compound  space group  method  polaronic hole mass [m_e]
Zn2TaN3  Cmc21  DFT (r2SCAN)  2.4
SnGe3S4  Pm  r2SCAN+rVV10 and r2SCAN  0.86
Ca2ScGaS5  Cmc21  DFT (r2SCAN)  1.5
CaYCuS₃  Cmcm, orthorhombic  DFT (r2SCAN)  1.9
MgGaAlTe2Se2  C2  r2SCAN+rVV10 and r2SCAN  0.66
MgSiAsP  I212121  DFT (r2SCAN)  0.46
SiP  C2/m, monoclinic  r2SCAN+rVV10 and r2SCAN  0.79
Cd₂Si₂As₃P  C2, monoclinic  DFT (r2SCAN)  0.25
CuAlGeSe₄  I-4, tetragonal  DFT (r2SCAN)  0.87
wurtzite GaSb  P63mc  r2SCAN+rVV10 and r2SCAN  0.39
BaCa₂S₃  P-3m1, trigonal  r2SCAN+rVV10 and r2SCAN  1.1
BaSm2PtO5  P4/mbm  DFT (r2SCAN)  8.1
BaTi₆O₁₃  P-1, triclinic  DFT (r2SCAN)  13
La₂Pt₂O₅  P4₂/m, tetragonal  DFT (r2SCAN)  11
MgZrPt₂Sb₂  I-42d, tetragonal  DFT (r2SCAN)  0.20
Ag2CdSnS4  Pmn21  r2SCAN+rVV10 and r2SCAN  0.78
AgMg₂AlS₄  I-42m, tetragonal  DFT (r2SCAN)  3.3
wurtzstannite Cu₂ZnGeS₄  -  DFT (r2SCAN)  0.86
Cd₂OS  I-42d, tetragonal  DFT (r2SCAN)  1.2
Ba₂MgSnS₅  Cmc2₁, orthorhombic  r2SCAN+rVV10 and r2SCAN  4.8
ZnBeS₂  I-42d, tetragonal  DFT (r2SCAN)  0.99
Cu2ZnSnS4  I-4  DFT (r2SCAN)  0.79
SrEr2S4  Pnma  DFT (r2SCAN)  1.7
Mg₂SnSiAs₄  I-4, tetragonal  r2SCAN+rVV10 and r2SCAN  0.59
Mg₂InVO₆  R3, rhombohedral  DFT (r2SCAN)  4.4
Cu₂ZnSiSe₂S₂  Fmm2, orthorhombic  DFT (r2SCAN)  0.76
BaGaON  Pca2₁, orthorhombic  DFT (r2SCAN)  2.4
HoTaO₄  C2/c, monoclinic  DFT (r2SCAN)  7.3
beta-Hg(IO₃)₂  -  r2SCAN+rVV10 and r2SCAN  7.9
ordered CdSe₀.₂S₀.₈  R3m, rhombohedral  r2SCAN+rVV10 and r2SCAN  1.5
Al₃O₃(PO₄)  R3m, rhombohedral  DFT (r2SCAN)  13
Ti₂Ni₂GaBi  I-42d, tetragonal  DFT (r2SCAN)  1.4